Computed values

According to DFT-LDA, a neutral nickel monovacancy (11-fold site) in dinickel phosphide (P31m) (supercell of 27 atoms) has a density of states within about 0.4 eV of the Fermi level of 0.551 states/eV per atom. At the DFT (PBE) level, a neutral ruthenium monovacancy in Ru2Pt (Immm) (supercell of 27 atoms) shows a density of states within about 0.4 eV of the Fermi level of 1.095 states/eV per atom. According to r2SCAN meta-GGA, ordered TiSi0.75Ge0.25 (P2/m) has a density of states within about 0.4 eV of the Fermi level of 0.515 states/eV per atom. At the DFT (PBEsol) level, a nanosheet of TaSnS4 shows a density of states within about 0.4 eV of the Fermi level of 0.342 states/eV per atom. At the PW91 level, Be4CuAl (Cm) (under -4.5% of biaxial strain in the (110) plane) shows a density of states within about 0.4 eV of the Fermi level of 0.149 states/eV per atom. According to r2SCAN meta-GGA, a neutral carbon interstitial in GeSi4C (P3m1) (supercell of 24 atoms) has a density of states within about 0.4 eV of the Fermi level of 0.186 states/eV per atom. At the r2SCAN+D3(BJ)-ATM+SOC level, substitutional bromine on the selenium site (next to 3 Ta) in TaMoSe4 (P-6m2) (1-in-16 replacement) shows a density of states within about 0.4 eV of the Fermi level of 0.223 states/eV per atom. According to LAK, palladium (remark: doubtful) has a density of states within about 0.4 eV of the Fermi level of 1.635 states/eV per atom. At the RPBE level, a neutral iridium-on-germanium antisite defect (4-fold site) in LaIrGe3 (I4mm) (supercell of 25 atoms) shows a density of states within about 0.4 eV of the Fermi level of 0.354 states/eV per atom. According to DFT-LDA, ScTi3N4 (Pm-3m) (remark: doubtful) has a density of states within about 0.4 eV of the Fermi level of 0.361 states/eV per atom. At the DFT (PBE) level, substitutional molybdenum on the hafnium site in TiHfCN (R3m) (1-in-7 replacement) shows a density of states within about 0.4 eV of the Fermi level of 0.274 states/eV per atom. According to r2SCAN meta-GGA, a neutral germanium monovacancy (site 1 of 2) in Ge2PbC3 (P3m1) (supercell of 24 atoms) has a density of states within about 0.4 eV of the Fermi level of 0.131 states/eV per atom. According to r2SCAN+rVV10, PtNi2 (Immm) has a density of states within about 0.4 eV of the Fermi level of 1.076 states/eV per atom, a spin polarisation near the Fermi level of -70.91 % and a largest spin moment on one atom of 0.881 μB. According to DFT-LDA, Co3Ni2Si10 (C2/m) has a density of states within about 0.4 eV of the Fermi level of 0.232 states/eV per atom. According to WC, molybdenum has a density of states within about 0.4 eV of the Fermi level of 0.644 states/eV per atom. According to DFT (PBEsol), a neutral strontium monovacancy in SrCu2O3 (Cmmm) (supercell of 36 atoms) has a density of states within about 0.4 eV of the Fermi level of 0.310 states/eV per atom. At the DFT (PBEsol) level, FeWCoNi (Cmme) shows a density of states within about 0.4 eV of the Fermi level of 0.860 states/eV per atom, a spin polarisation near the Fermi level of -22.86 %, a largest spin moment on one atom of 1.679 μB and an energy of mixing from W2CoNi and Fe2CoNi in the Pmmm structure of -79.38 meV/atom. At the MS2 level, substitutional zinc on the arsenic site (8-fold site) in YCuAs2 (P4/nmm) (1-in-16 replacement) shows a density of states within about 0.4 eV of the Fermi level of 0.203 states/eV per atom. According to SCAN, a neutral cesium monovacancy in Cs2CuF6 (Fm-3m) (supercell of 36 atoms) (remark: doubtful) has a density of states within about 0.4 eV of the Fermi level of 0.307 states/eV per atom and a spin polarisation near the Fermi level of 97.99 %. At the DFT (PBE) level, LaRhSi3 (I4mm) (remark: doubtful: the average over energy may be far from the value at the Fermi level itself, and can even change the other way) shows a density of states within about 0.4 eV of the Fermi level of 0.322 states/eV per atom. At the r2SCAN+SOC level, CaCuP (P63/mmc) (remark: doubtful: the average over energy may be far from the value at the Fermi level itself, and can even change the other way) shows a density of states within about 0.4 eV of the Fermi level of 0.170 states/eV per atom. At the DFT (PBE) level, Mo2WC3 (R32) shows a density of states within about 0.4 eV of the Fermi level of 0.205 states/eV per atom, a Drude plasma energy (mean over directions) of 3.503 eV, a Drude plasma energy (in the basal plane) of 3.864 eV, a Drude plasma energy (along c) of 2.636 eV, a resistivity times mean free path, ρλ (mean over directions) of 21.76 10⁻¹⁶ Ω m² and a resistivity times mean free path, ρλ (in the basal plane) of 18.08 10⁻¹⁶ Ω m². According to DFT (PBE), substitutional tin on the germanium site in Ti3VSi2Ge2 (Pmmm) (1-in-8 replacement) has a density of states within about 0.4 eV of the Fermi level of 0.700 states/eV per atom. At the r2SCAN+rVV10 level, a neutral hafnium monovacancy in HfSeTe (P3m1) (supercell of 27 atoms) shows a density of states within about 0.4 eV of the Fermi level of 0.209 states/eV per atom.